Calculated properties

We ran r2SCAN on the (112) surface plane of In2BeSiN4 (I-4) (remark: may be polar) and found that its γ_surf is 2.10 J/m^2.
We ran r2SCAN on the (0001) surface of Sr5Nb4O15 (P-3c1) and found that its γ_surf is 0.78 J/m^2.
When the (11-2) surface of TeSe4 (Cc) is calculated with r²SCAN+rVV10 (remark: perhaps lowered by a distortion), the γ_surf is 0.20 J/m^2.
When the (100) surface of LaRu2B2 (Fddd) is calculated with r2SCAN, the γ_surf is 1.94 J/m^2.
When the (101) surface plane of NiCuSbS3 (P212121) (non-spin-polarized) is calculated with r2SCAN, the γ_surf is 0.43 J/m^2.
When the (110) surface of V6FeAl (Pm-3) is calculated with r2SCAN, the γ_surf is 2.82 J/m^2.
We ran r2SCAN on the (10-11) surface of Pd3Se2 (R32) and found that its γ_surf is 0.59 J/m^2.
When the (001) surface of Hf7TiO16 (P1) is calculated with r²SCAN+rVV10, the γ_surf is 1.83 J/m^2.